[optB88-vdW//r2SCAN+rVV10] amorphous SiO2 with 4.1 OH per nm², reaction Mo(C6H6)2 → Mo(C6H6)* + C6H6, 1.45 nm² cell (remark: r2SCAN+rVV10 missed its lab check on barriers; a lower path may exist; one patch of a glass that a learned potential made; the products lie above the transition state; the slab has a lower form): ΔE‡ (from the adsorbed state) = 1.63 eV
[optB88-vdW//r2SCAN+rVV10] amorphous WO3 with 4.1 OH per nm² (a model of tungsten's native oxide), reaction O-H* + MoO2Cl2 → O-MoOCl2(OH)*, 1.46 nm² cell (remark: r2SCAN+rVV10 missed its lab check on barriers; one patch of a glass that a learned potential made): ΔE‡ (from the adsorbed state) = 0.30 eV, E_TS relative to the separated reactants = -0.46 eV
[RPBE//r2SCAN+rVV10] bare Co(0001), reaction Zr(NMe2)4 → C8H23N4Zr* + H* (by C-H scission; Zr(NMe2)4 = tetrakis(dimethylamido)zirconium), 0.84 nm² cell (remark: r2SCAN+rVV10 missed its lab check on barriers; crowded by its periodic images): ΔE‡ (from the adsorbed state) = 0.76 eV, E_TS relative to the separated reactants = 1.51 eV
[r2SCAN+rVV10] clean Cu(111), reaction Hf(NEtMe)4 → C12H31HfN4* + H* (by C-H scission; Hf(NEtMe)4 = tetrakis(ethylmethylamido)hafnium), 1.48 nm² cell (remark: this method missed its lab check on barriers): ΔE‡ (from the adsorbed state) = 0.60 eV, E_TS relative to the separated reactants = -1.33 eV
[ωB97M-V//r2SCAN+rVV10] Si0.5Ge0.5(100), with OH on each dimer's Si and H on its Ge, on alternate sides of the row, reaction O-H* + HfCl4 → O-HfCl3* + HCl (first ligand exchange), 1.22 nm² cell (remark: r2SCAN+rVV10 missed its lab check on barriers; one random arrangement of the alloy): transition-state energy relative to the adsorbed state = 0.90 eV, E_TS relative to separated reactants = -0.43 eV, E_a,rev (from adsorbed products) = 0.46 eV, overall barrier height, largest energy difference between any state and a later, higher one, counting desorption = 0.90 eV
[r2SCAN+rVV10] β-Si3N4(0001) terminated with 6.0 NH2/nm² and 6.0 NH/nm², etch step (*N)2(*NH)SiF + H2O(g) + H2O(g) → (*N)2SiF(OH)···*NH2 + H2O(g) (H2O adding across the Si-N back bond (to *NH), with a second H2O as the proton's relay), 1.50 nm² cell (remark: this method missed its lab check on barriers; a lower path may exist): ΔE‡ relative to the adsorbed state = 1.67 eV, transition state energy with respect to the separated reactants = 0.67 eV, reverse activation barrier relative to the adsorbed products = 0.60 eV
[ωB97M-V//r2SCAN+rVV10] hydroxyl-terminated α-Al2O3(0001), 15.3 bridging OH per nm², reaction Ru(dmbd)(CO)3 → Ru(dmbd)(CO)2* + CO (neutral ligand's displacement; dmbd = 2,3-dimethylbutadiene), 1.37 nm² cell (remark: not checked against measurements): transition-state energy relative to the adsorbed state = 1.57 eV, E_TS relative to separated reactants = 0.89 eV, E_a,rev (from adsorbed products) = 0.77 eV, overall barrier height, largest energy difference between any state and a later, higher one, counting desorption = 1.57 eV
[RPBE//r2SCAN+rVV10] uncovered InAs(110) surface, reaction HfCl4 → HfCl3* + Cl* (dissociative adsorption), 1.57 nm² cell (remark: r2SCAN+rVV10 missed its lab check on barriers): transition-state energy relative to the adsorbed state = 0.35 eV, E_TS relative to separated reactants = 0.49 eV, E_a,rev = -0.02 eV, maximum uphill energy along the reaction pathway, from any state to any later one = 0.50 eV
[r2SCAN+rVV10] amorphous HfO2 surface bearing 6.7 OH groups per nm², reaction C4H10O3P* + H* → C4H10 + HO3P* at a full inhibitor layer of butylphosphonic acid (bound by BuPO3H2 + OH* → PC4H10O3* + H2O; 3.3 per nm²), 1.19 nm² cell (remark: this method missed its lab check on layers' densities and losses; one patch of a glass that a learned potential made; other bonds change too): activation energy (E_act) = 3.62 eV, ΔE_r (products adsorbed on the surface) = 2.53 eV, overall reaction energy to the desorbed, non-interacting products = 3.07 eV, by-product desorption energy = 0.54 eV
[HSE06-D3(BJ)//r2SCAN+rVV10] bare germanium (001) wafer surface, 2×1 reconstructed, reaction Ga (second layer) + Ge (top layer) → Ga (top layer) + Ge (second layer) (direct exchange between the top two layers; the two bonded atoms swap places directly, with no adatom or vacancy to help), 2.56 nm² cell (remark: not checked against measurements; its electronic state is in doubt): forward reaction barrier, E_a,fwd = 1.21 eV, E_a,rev = 1.45 eV, maximum uphill energy along the reaction pathway, from any state to any later one = 1.26 eV
[rev-vdW-DF2//r2SCAN+rVV10] Si(111) covered by 1 ML H (one per top Si atom), etch step I(g) → I (on the site's own Ge), with the surface's Ge-I parted (the first reaction of I• near the Ge-Si back bond of (*Si)GeI3), 1.15 nm² cell (remark: r2SCAN+rVV10 missed its lab check on barriers; a barrierless path may exist; another bond may react more easily; semilocal DFT tends to lower or remove radicals' barriers): ΔE‡ relative to the adsorbed state = 0.59 eV, reverse reaction barrier = 0.61 eV
[rev-vdW-DF2//r2SCAN+rVV10] clean Au(111), reaction MoO2Cl2 → MoO2Cl* + Cl* (dissociative adsorption), 1.16 nm² cell (remark: r2SCAN+rVV10 missed its lab check on barriers; a higher saddle may lie on the way; the saddle covers only a later part of the step): transition-state energy relative to the adsorbed state = 0.39 eV, E_TS relative to separated reactants = -0.03 eV, E_a,rev = 0.06 eV, maximum uphill energy along the reaction pathway, from any state to any later one = 0.39 eV
[HSE06-D3(BJ)//r2SCAN+rVV10] AlN(11-20) surface without adsorbates, reaction In(CH3)3(g) → In(CH3)2* + CH3* (dissociative adsorption; In(CH3)2 goes to the N atom and CH3 to the Al atom) at two bonded surface atoms (bare Al and bare N), 1.07 nm² cell (remark: r2SCAN+rVV10 missed its lab check on barriers; a lower path may exist; the saddle covers only part of the step): transition-state energy relative to the adsorbed state = 0.36 eV, E_TS relative to separated reactants = -2.16 eV
[rev-vdW-DF2//r2SCAN+rVV10] clean amorphous InGaZnO4 surface, etch step *GaF2 + HF(g) → *GaF2-F + H (on 1 O) (HF splitting its H-F bond; once the site has reacted with 2 HF), 1.16 nm² cell (remark: not checked against measurements; a lower path may exist; a surface atom is also pulled from its site; one patch of a glass that a learned potential made): ΔE‡ relative to the adsorbed state = 0.56 eV, transition state energy with respect to the separated reactants = 0.05 eV
[optB88-vdW//r2SCAN+rVV10] bare Mo(110), reaction Mo(PhEt)2 → Mo(PhEt)* + PhEt* (Mo(PhEt)2 = bis(ethylbenzene)molybdenum) at a full inhibitor layer of butanethiol (bound by BuSH → C4H9S* + ½ H2; 5.9 per nm²), less one molecule per cell,, 1.54 nm² cell (remark: not checked against measurements; from a constrained structure, not a true saddle; the inhibitors move aside, over an unknown barrier): ΔE‡ (from the adsorbed state) = 8.88 eV
[RPBE//r2SCAN+rVV10] clean Si(001)-2×1, strained by +1.5% in its plane, reaction Al (second layer) + Si (top layer) → Al (top layer) + Si (second layer) (direct exchange between the top two layers; the two bonded atoms swap places directly, with no adatom or vacancy to help), 2.44 nm² cell (remark: not checked against measurements; a bare dimer is flat rather than buckled in some state; on this stretched face a flat dimer may be lower): forward reaction barrier, E_a,fwd = 1.40 eV, E_a,rev = 1.76 eV
[r2SCAN+rVV10] monoclinic ZrO2(001) with a bridging hydroxyl coverage of 7.5 OH/nm², reaction O-H* + O-Hf(NEtMe)3* → (O)2Hf(NEtMe)2* + HNEtMe (later ligand exchange; following O-H* + Hf(NEtMe)4 → O-Hf(NEtMe)3* + HNEtMe; the grafted Hf is bonded to two O and one OH of the surface), 1.07 nm² cell (remark: this method missed its lab check on barriers): forward reaction barrier, E_a,fwd = 0.42 eV, E_a,rev (from adsorbed products) = 1.31 eV, overall barrier height, largest energy difference between any state and a later, higher one, counting desorption = 1.35 eV
[r2SCAN+rVV10] Rh(111) with 4.0 F/nm² on the terrace, etch step *RhF3 + *F → RhF4(g) (the Rh is an adatom, and takes F from the terrace), 0.99 nm² cell (remark: not checked against measurements; a higher saddle may lie on the way; r2SCAN+rVV10's magnetism here may be an artefact): ΔE‡ = 0.30 eV, reverse activation barrier relative to the adsorbed products = 0.67 eV
[optB88-vdW//r2SCAN+rVV10] TiN (100), bare, reaction butanal → C4H7O* + H* (by C-H scission, on the surface's metal atoms), 1.16 nm² cell (remark: r2SCAN+rVV10 missed its lab check on barriers): ΔE‡ (from the adsorbed state) = 1.06 eV, E_TS relative to the separated reactants = -0.33 eV
[HSE06-D3(BJ)//r2SCAN+rVV10] clean Si(001)-(2×1) with one Sb atom in the nearest equivalent top-layer site not bonded to the reaction site, reaction PH3(g) → PH2* + H* (dissociative adsorption) at the two atoms of one dimer (bare Si and bare Si), 2.36 nm² cell (remark: r2SCAN+rVV10 missed its lab check on barriers; the adsorbed state is at another site): transition-state energy relative to the adsorbed state = 0.80 eV
[rev-vdW-DF2 on r2SCAN+rVV10 geometries] amorphous hydrogenated silicon carbonitride (a-SiCN:H) containing 39 at.% hydrogen (Si36N22C28H54 model), reaction Si-H + H2S → Si-SH + H2 of one molecule with one Si-H bond, at the bond with the lowest transition state found (remark: barely checked against measurements; the glass is a bond-switching model; probably about 0.2 eV too low, to judge by coupled cluster on molecules): activation energy E_a from the lowest-energy pre-reaction state at the bond = 1.74 eV
[HSE06-D3(BJ)//r2SCAN+rVV10] α-AlF3(01-12) at its sixfold-coordinated site, ligand transfer F* + SiCl4 → Cl* + SiFCl3, which hands Cl to a top Al atom (originally bonded to 6 F), 1.92 nm² cell (remark: r2SCAN+rVV10 missed its lab check on barriers; a higher saddle may lie on the way; the barrier may be largely the molecule's release from another site; the saddle may be that of another motion): ΔE‡ relative to the adsorbed state = 0.89 eV, transition state energy with respect to the separated reactants = 0.25 eV, reverse activation barrier relative to the adsorbed products = 1.43 eV, maximum energy climb along the path through desorption, from any state to a later one = 1.00 eV
[HSE06-D3(BJ)//r2SCAN+rVV10] hydroxylated β-Ga2O3(010), with 5.8 terminal OH and 5.8 bridging OH per nm², reaction O-H* + GaMe3 → O-GaMe2* + CH4 (first ligand exchange), 1.37 nm² cell (remark: r2SCAN+rVV10 missed its lab check on barriers): transition-state energy relative to the adsorbed state = 0.84 eV, E_TS relative to separated reactants = -0.24 eV, E_a,rev (from adsorbed products) = 1.96 eV, overall barrier height, largest energy difference between any state and a later, higher one, counting desorption = 0.84 eV
[optB88-vdW//r2SCAN+rVV10] amorphous Ta2O5 surface bearing 4.7 OH groups per nm², reaction OH* + aniline → NHPh* + H2O, 1.27 nm² cell (remark: r2SCAN+rVV10 missed its lab check on barriers; one patch of a glass that a learned potential made; the slab has a lower form): ΔE‡ (from the adsorbed state) = 1.40 eV, E_TS relative to the separated reactants = -0.18 eV
[rev-vdW-DF2//r2SCAN+rVV10] OH/H-terminated GaN(10-10) (one OH per surface Ga, one H per surface N), etch step *Ga + *OH + HF(g) → *Ga-F + H2O(g) (HF turning OH into H2O), 0.99 nm² cell (remark: not checked against measurements): intrinsic activation barrier (referenced to the adsorbed reactants) = 0.22 eV, TS energy relative to isolated reactants = -0.57 eV, E_a,rev (from adsorbed products) = 0.10 eV, overall activation barrier including desorption (largest uphill energy difference from any state to a later one) = 0.57 eV
[rev-vdW-DF2//r2SCAN+rVV10] amorphous MoO3 surface bearing 4.1 OH groups per square nanometer, a model of the native oxide on Mo metal, reaction Hf(NMe2)4 → Hf(NMe2)3* + NMe2* (Hf(NMe2)4 = tetrakis(dimethylamido)hafnium) at a full inhibitor layer of ethanol (bound by EtOH + OH* → C2H5O* + H2O; 3.4 per nm²), less one molecule per cell,, 1.46 nm² cell (remark: not checked against measurements; a structure isn't fully relaxed; from a constrained structure, not a true saddle; its electronic state is in doubt; one patch of a glass that a learned potential made): ΔE‡ (from the adsorbed state) = 0.31 eV
[HSE06-D3(BJ)//r2SCAN+rVV10] hydrogen-passivated silicon (001) 2×1 surface at −3.0% strain parallel to the surface, reaction Sn (second layer) + Si (top layer) → Sn (top layer) + Si (second layer) (direct exchange between the top two layers; the two bonded atoms swap places directly, with no adatom or vacancy to help), 2.22 nm² cell (remark: not checked against measurements): forward reaction barrier, E_a,fwd = 2.52 eV, E_a,rev = 2.59 eV
[r2SCAN+rVV10] β-ZrF4(100) surface, ligand transfer F* + HCl → Cl* + HF, which hands Cl to a top Zr atom (originally bonded to 6 F), 1.54 nm² cell (remark: this method missed its lab check on barriers; a barrierless path may exist): ΔE‡ relative to the adsorbed state = 0.57 eV, transition state energy with respect to the separated reactants = -0.09 eV, reverse activation barrier relative to the adsorbed products = 0.20 eV, maximum energy climb along the path through desorption, from any state to a later one = 0.92 eV
[RPBE//r2SCAN+rVV10] H-terminated Ge(001)-(2×1), reaction H* + H* → H2(g) (recombinative desorption; both atoms leave one Ge atom) with both atoms from the first of two neighbouring top atoms that aren't dimerised (GeH-H and SnH-H), 2.56 nm² cell (remark: r2SCAN+rVV10 missed its lab check on barriers): forward reaction barrier, E_a,fwd = 1.55 eV, E_a,rev (from adsorbed products) = 0.86 eV
[r2SCAN+rVV10] clean Ru(0001), reaction APTES → C9H22NO3Si* + H* (by C-H scission; APTES = (3-aminopropyl)triethoxysilane), 1.01 nm² cell (remark: this method missed its lab check on barriers; crowded by its periodic images): ΔE‡ (from the adsorbed state) = 0.39 eV, E_TS relative to the separated reactants = -2.24 eV
[HSE06-D3(BJ)//r2SCAN+rVV10 with a ωB97M-V cluster correction] Ge(001)-(2×1) with all other surface sites capped by H, reaction Si2H6(g) → SiH3* + SiH3* (dissociative adsorption; SiH3 goes to the Ge atom and SiH3 to the Sn atom) at the two atoms of one dimer (bare Ge and bare Sn), 2.56 nm² cell (remark: r2SCAN+rVV10 missed its lab check on barriers): transition-state energy relative to the adsorbed state = 0.36 eV, E_TS relative to separated reactants = -0.20 eV, E_a,rev = 1.80 eV, maximum uphill energy along the reaction pathway, from any state to any later one = 0.36 eV
[r2SCAN+rVV10] w-CoO(0001) with a bridging OH density of 5.7 × 10¹⁴ cm⁻² (Co native oxide model), reaction OH* + H2 → H* + H2O, 1.40 nm² cell (remark: this method missed its lab check on barriers): ΔE‡ (from the adsorbed state) = 0.31 eV, E_TS relative to the separated reactants = 0.20 eV